First-principles data

compound & theory & remark & thermochemical threshold energy at 0 K [eV] \\
\hline
gas-phase electron-impact dissociative ionization NbOBr$_{3}$ + e⁻ → O⁺ + NbBr$_{3}$ + 2e⁻ & CCSD(T)//ωB97X-D3(BJ) & not checked against measurements; some of this molecule's thresholds have a large triples correction & 21.15 \\
gas-phase dissociative ionization e⁻ + Fe(CO)3(NMe3) → Fe(CO)3⁺ + NMe3 + 2 e⁻ & r2SCAN-D4//ωB97X-D3(BJ) & not checked against measurements & 9.33 \\